reaction [CH3][N]1[SiH]2[N]([CH3])[C]12[CH3]* → [CH3][N]1[Si]2[N]([CH3])[C]12[CH3]* + H* on Ni(111) by rev-vdW-DF2 (remark: it probably has a faster way to split) => TS Si···H distance (bond cleavage) 1.99 Å, imaginary frequency of the transition state (magnitude, rigid slab) 428 cm-1, net adsorbate charge at the transition state from Bader analysis 0.66 e
the reaction SiH4* → SiH3* + H* on Si-terminated NiSi2(111) precovered with 15.6 Si per nm², 1.15 nm² cell by rev-vdW-DF2 => TS Si···H distance (bond cleavage) 1.77 Å, imaginary frequency of the transition state (magnitude, rigid slab) 547 cm-1, net adsorbate charge at the transition state from Bader analysis -0.24 e, ΔZPE‡ (forward) -0.09 eV
surface reaction SiH₄_ads → SiH₃_ads + H_ads on Ti₅Si₃(0001), Si/Ti termination by rev-vdW-DF2 (remark: the program warned about an electronic state; it probably has a faster way to split) => TS Si···H distance (bond cleavage) 2.81 Å, imaginary frequency of the transition state (magnitude, rigid slab) 280 cm-1, net adsorbate charge at the transition state from Bader analysis -1.29 e, ΔZPE‡ (forward) -0.05 eV
reaction SiH4* + Cl* → SiH3* + HCl* on Si-terminated IrSi(011) (axes b < a < c) precovered with 8.9 Cl per nm², cell cross-section 1.57 nm^2 by rev-vdW-DF2 (remark: DFT didn't follow the whole path) => TS Si···H distance (bond cleavage) 2.15 Å, H-Cl separation at the saddle point for the nascent bond 1.43 Å, imaginary frequency of the transition state (magnitude, rigid slab) 422 cm-1, net adsorbate charge at the transition state from Bader analysis 0.49 e